First-principles data

rutile SnO2 [P42/mnm], +1.6% uniaxial strain along [001] by GGA-PBEsol -> strain averaged over the two transverse directions -0.577 %
NbBGe₂ [R3m], at 10 GPa by SevenNet-0 (machine-learned potential) -> V/N 14.4 A^3/atom
CuC5N3H4S [P21], at 6 GPa by r2SCAN+D3(BJ) (remark: doubtful) -> reciprocal of the direction-averaged inverse hole effective mass 1.536 m_e
W2Mo2S7Se [P3m1], at 1 GPa by HSE06@PBE -> calculated VBM–CBM gap 1.25 eV
Si₂AsP, atomically thin sheet by HSE (remark: doubtful) -> conduction band minimum below the vacuum level 3.66 eV
HfNbFe₄ [F4̄3m] by SevenNet-0 (machine-learned potential) (remark: without LO-TO splitting) -> highest-frequency Γ mode without LO–TO splitting 295 cm^-1
Ta₄NbVC₄ [C2/m] by PET-OMat-S (machine-learned potential) -> V/N 12.5 A^3/atom
CdSnCuO3 [Pmm2] by GGA-PBEsol -> ΔEf -0.84 eV per atom